Task: estimate the PBEsol result for Na₂Ba₂H₃F₃ [No. 115].
Answer: calculated minimum direct band gap 3.428 eV

Q: What does vdW-DF-cx give for Mn₄SeTe₃ [No. 25] (+3.6% shear strain between [100] and [001])?
A: The net spin moment is 0.00 μB/atom.

Task: estimate the PBEsol result for CdHgTe2 [Cm].
Answer: G_Hill 13.85 GPa, E_Hill 37.40 GPa, isotropic Poisson ratio (VRH) 0.350, v_L (polycrystal) 2.957 km s⁻¹, transverse elastic wave velocity in the polycrystal 1.420 km s⁻¹ and Debye temperature from elastic wave velocities 146.2 K

Task: estimate the revPBE result for a two-dimensional crystal of molybdenum diselenide (-0.5% biaxial strain in its plane).
Answer: valence band maximum below the vacuum level 5.33 eV

Q: What does SevenNet-0 (machine-learned potential) give for GaAl₂As₃ [No. 156] (+0.5% biaxial strain in the (0001) plane)?
A: The strain-induced change in total energy is 0.476 meV atom⁻¹ and the average in-plane normal stress (+ tensile, − compressive) is 0.638 GPa.

Task: estimate the Stillinger-Weber (force field) result for Cd₂HgTe₃ [No. 119] (-2.4% biaxial strain in the (001) plane, other dimensions held).
Answer: frequency of the lowest Γ-point optical mode (negative values denote imaginary frequencies) 51.93 cm-1

Q: What does r2SCAN give for KNaH₂ [No. 123] (remark: doubtful)?
A: The frequency of the lowest Γ-point optical mode (negative values denote imaginary frequencies) is -215.7 cm-1.

Task: estimate the LDA result for Ca₂Zr₂Se₃Te₃ [No. 38].
Answer: calculated E_gap 0.00 eV

Q: What does LDA give for manganese metavanadate [No. 12] (at 12 GPa)?
A: The mean atomic volume is 9.5 Å3/atom.

Task: estimate the HSE06 result for MnSeO4 [Cmcm] (spins ferromagnetic) (remark: doubtful: the step to a band edge, which was taken from another method's bands, may not hold here).
Answer: calculated E_gap 2.81 eV

Q: What does PET-OMat-S (machine-learned potential) give for Ir2Ag3Cu11 [P3m1]?
A: The C44 is 37.69 GPa.

Task: estimate the PBEsol result for SnSiO₄ [No. 65] (on the lattice of SnGeO4).
Answer: G_Hill 102.5 GPa and E_Hill 253.2 GPa